compound & case & method & remark & electron affinity χ [eV] \\
\hline
P2 S3 Sc2 Se1 Te2 & sheet & HSE06 & doubtful & 5.09 \\
Ba3SnO4 & sheet, -1% uniaxial strain along a shortest lattice vector & PW91 & doubtful & 2.57 \\
Cd2 Cl3 I5 Mg2 & sheet, +1% biaxial strain in its plane & LDA & - & 4.05 \\
Ge1 Sb2 Se4 & sheet & PBE & doubtful & 4.82 \\